formula  case  functional  result
first transition state in the aqueous cleavage of the Si-O bond of Si(NH2)2(OH)-OSiH3 (a cluster model of silicon oxynitride) by OH⁻ with N(CH3)4⁺  3 further explicit waters, etchant at 1 mol/L, its parts already together, associative path; at this point: Si-O forms  ωB97M-V/SMD//B3LYP-D4  Si-O Wiberg bond order (bond to the leaving group) 0.67; partial charge on the central Si from IAO population analysis 1.81 e; IAO charge on the leaving O -1.02 e; Si-O Wiberg bond order (forming bond) 0.14
the intermediate in the aqueous cleavage of the Si-O bond of Si(CH3)F2-OSiH3 (a cluster model of a low-k organosilicate) by F⁻  3 further explicit waters, etchant at 1 mol/L, associative path; at this point: adduct  ωB97M-V/SMD//B3LYP-D4  Si-O Wiberg bond order (bond to the leaving group) 0.69; partial charge on the central Si from IAO population analysis 1.89 e; IAO charge on the leaving O -1.02 e